Q: What does DFT-PBEsol give for Zn₂EuSiGe (Cmcm, orthorhombic)?
A: The avg. distance from Ge to its 5 NNs is 2.519 Å.